Simulation summary

A (101) slab of theta-Al2Cu (slab thickness = 3.8 Å) was studied in PBEsol, where its surface energy per unit area equals 1.35 J/m^2.
Within WC, a (10-10) slab of 2H-zinc monoselenide (slab thickness = 10.3 Å) (remark: doubtful: it includes the strain energy of another functional's geometry) is found to have a surface energy per unit area of 0.43 J/m^2. As measured, ZnSe (F-43m) has a surface energy of 0.6 J/m² ((110) face, fracture energy, fracture experiments).
Within LDA (VWN), a (100) slab of tetragonal hafnium(II) hydride (slab thickness = 3.5 Å) (remark: doubtful: it includes the strain energy of another functional's geometry) is found to have a surface energy per unit area of 1.98 J/m^2.
A (010) slab of Sb2Sn2Te5 in Cm, monoclinic (slab thickness = 12.4 Å) was studied in r2SCAN (remark: doubtful: it includes the strain energy of another functional's geometry), where its surface energy per unit area equals 0.19 J/m^2.
A (110) slab of rocksalt titanium(III) nitride in Fm-3m, cubic (slab thickness = 10.4 Å) was studied in PBE (remark: doubtful: it includes the strain energy of another functional's geometry), where its surface energy per unit area equals 2.66 J/m^2.
The (001) surface of rock-salt CsCl in Fm-3m (3.4 Å film) was studied in vdW-DF-C09, where its surface energy per unit area equals 0.25 J/m^2.
A (100) slab of Pd-Au compound PdAu3 in I4/mmm, tetragonal (slab thickness = 6.1 Å) was studied in LDA (VWN) (remark: doubtful: it includes the strain energy of another functional's geometry), where its surface energy per unit area equals 1.63 J/m^2.
The (11-20) surface of CuPt-ordered In2PAs in R3m (8.6 Å film) was studied in PBE, where its surface energy per unit area equals 0.50 J/m^2.
Within PET-MAD-S 1.6 (machine-learned potential), a (001) slab of rocksalt silver monochloride in Fm-3m, cubic (slab thickness = 10.9 Å) is found to have a surface energy per unit area of 0.21 J/m^2.
A (010) slab of Nb-Mo compound NbMo in Cmmm, orthorhombic (slab thickness = 9.1 Å) was studied in PET-OMAD-S (machine-learned potential), where its surface energy per unit area equals 2.55 J/m^2.
The (11-20) surface of AlBAs2 in R3m (13.0 Å film) was studied in PBE, where its surface energy per unit area equals 0.46 J/m^2.
Within PBE, a (010) slab of titanium monosilicide in Cmmm, orthorhombic (slab thickness = 16.4 Å) (remark: doubtful: it includes the strain energy of another functional's geometry) is found to have a surface energy per unit area of 1.13 J/m^2.
Within PBE, a (11-20) slab of Sb2SiZn in P3m1, trigonal (slab thickness = 4.3 Å) is found to have a surface energy per unit area of 0.31 J/m^2.
Within PBE, a (001) slab of arsenopyrite-type cobalt diantimonide (slab thickness = 5.8 Å) is found to have a surface energy per unit area of 0.71 J/m^2.
Within PBEsol, a (001) slab of nickel tungsten oxide in P2/c, monoclinic (slab thickness = 9.8 Å) (remark: not the ground state) is found to have a surface energy per unit area of 1.32 J/m^2.
The (001) surface of rutile VO2 in P42/mnm (7.0 Å film) was studied in PET-OMat-S (machine-learned potential), where its surface energy per unit area equals 1.51 J/m^2.
A (0001) slab of rhombohedral elemental bismuth (slab thickness = 15.5 Å) was studied in PBEsol, where its surface energy per unit area equals 0.29 J/m^2. Experimentally, Bi (phase not stated) has a mean surface energy of 0.5 J/m² (513 K).
A (001) slab of tetragonal lanthanum carbide in I4/mmm, tetragonal (slab thickness = 13.1 Å) was studied in LDA (remark: doubtful: it includes the strain energy of another functional's geometry), where its surface energy per unit area equals 1.05 J/m^2.
The (010) surface of PtCu3 in C2/m (4.1 Å film) was studied in PBEsol, where its surface energy per unit area equals 2.08 J/m^2.
A (010) slab of vanadium tungsten silicide VWSi4 in Cmmm, orthorhombic (slab thickness = 7.8 Å) was studied in r²SCAN+rVV10 (remark: doubtful: it includes the strain energy of another functional's geometry), where its surface energy per unit area equals 2.68 J/m^2.
Within PBE, a (001) slab of Hf-Zr-Mo-Pb compound Hf2ZrMoPb2 in Immm, orthorhombic (slab thickness = 22.7 Å) (remark: doubtful: it includes the strain energy of another functional's geometry) is found to have a surface energy per unit area of 0.52 J/m^2.
A (11-20) slab of magnesium zinc oxide MgZnO2 in R3m, rhombohedral (slab thickness = 6.5 Å) was studied in r2SCAN (remark: doubtful: it includes the strain energy of another functional's geometry), where its surface energy per unit area equals 1.29 J/m^2.
Within PBE, a (110) slab of cubic indium mononitride (slab thickness = 16.1 Å) is found to have a surface energy per unit area of 1.27 J/m^2.
A (100) slab of MoSi2-type Al2Fe in I4/mmm, tetragonal (slab thickness = 7.4 Å) was studied in MACE-MPA-0 (machine-learned potential), where its surface energy per unit area equals 2.03 J/m^2.
A (11-20) slab of mercury zinc telluride HgZnTe2 in P3m1, trigonal (slab thickness = 6.7 Å) was studied in PBEsol, where its surface energy per unit area equals 0.20 J/m^2.
A (001) slab of α-cristobalite silicon(IV) oxide in P41212, tetragonal (slab thickness = 7.1 Å) was studied in PBE, where its surface energy per unit area equals 1.88 J/m^2. When SiO2 (phase not stated) is measured, the mean surface energy is 0.287 J/m² (surface free energy in vacuo).
Within r2SCAN, a (110) slab of Heusler GeLiPd2 in Fm-3m, cubic (slab thickness = 8.5 Å) is found to have a surface energy per unit area of 0.91 J/m^2.
A (10-10) slab of As2In6P3Sb in P31m, trigonal (slab thickness = 6.5 Å) was studied in r2SCAN, where its surface energy per unit area equals 0.57 J/m^2.
The (010) surface of TiGeSi in Fdd2 (10.7 Å film) was studied in CHGNet 0.3.0 (machine-learned potential), where its surface energy per unit area equals 0.87 J/m^2.
A (010) slab of silver copper sulfide AgCuS2 in P21/c, monoclinic (slab thickness = 9.5 Å) was studied in PBE, where its surface energy per unit area equals 0.76 J/m^2.
The (11-20) surface of PdTeSe in P3m1 (7.8 Å film) was studied in r2SCAN, where its surface energy per unit area equals 0.68 J/m^2.
Within r2SCAN, the (010) surface of GeSi2N4 in P21/m (7.4 Å film) (remark: doubtful: it includes the strain energy of another functional's geometry) is found to have a surface energy per unit area of 2.72 J/m^2.